Calculations on a Si atom (in a molecule with no bond to the surface; bonded to N and 3 C) of intact adsorbed SiMe3(NEt2) on α-cristobalite SiO2(101) slab with single (Q3) silanols at a coverage of 4.9 nm⁻² (adsorbate coverage of 0.61 per nm²) with r2SCAN+rVV10 yield a d_Si-N of 1.78 Å, a shortest Si–C bond length of 1.86 Å, a longest Si–C bond of 1.87 Å and a height relative to the topmost heavy atom of the surface before adsorption of 2.2 Å. Calculations on Mg on Si's site next to Si on N's site in beta-Si3N4 (space group P63/m) (charge +1, Cs symmetry) with HSE06 at r2SCAN's lattice yield a d_min(Si–N) at the defect of 1.875 Å. Calculations on a Si atom (bonded to N and 3 C) of intact adsorbed SiMe3(NMe2) on amorphous Al2O3 with 7.2 OH per nm² (coverage 0.90 per nm²) with r2SCAN+rVV10 (remark: one small patch, and a learned potential made the glass; the surface is metastable, as it has a lower form) yield a d_Si-N of 1.84 Å, a shortest Si–C bond length of 1.85 Å, a longest Si–C bond of 1.87 Å and a height relative to the topmost heavy atom of the surface before adsorption of 1.6 Å.